Simulation summary

compound; space group; case; method; remark; result
monoclinic germanium(IV) oxide(001) slab; P21/c, monoclinic; 4.4 Å film; PET-OMAD-S (machine-learned potential); -; surface energy per unit area 1.51 J m⁻²
RbF2; I4/mmm, tetragonal; point defect Cl_{F}, 1 in 16; hybrid DFT (HSE06); -; substitutional energy -1.14 eV
Cu2ZnIn2Se2S3; Cm, monoclinic; -; MACE-MPA-0 (machine-learned potential); -; atomic volume 22.9 Å³/atom
FeAsTe; P21/c; (100) surface, 11.2 Å film; DFT (r2SCAN); -; calculated energy band gap 0.23 eV
Mg6GaAl; P4/mmm; neutral Al vacancy, 64-atom cell, from the pure elements; BEEF-vdW; doubtful: it includes the strain energy of another functional's geometry; ΔEf 0.95 eV
monoclinic Cu2SiS3; -; point defect Fe_{Si}, 1 in 6; DFT (PBEsol); -; substitutional energy 0.92 eV
Ba2MgAu6Si; R-3m, rhombohedral; -; DFT (PBEsol); -; "elastic stiffness constant C44 15.09 GPa; νH 0.366; speed of sound (longitudinal, polycrystalline) 3.047 km/s; transverse wave speed cT in a polycrystalline solid 1.400 km/s; elastic Debye temperature θD 163.2 K"
WPt5Zn4(101) slab; P4/mmm, tetragonal; 8.3 Å film; DFT (PBEsol); -; calculated energy band gap 0.00 eV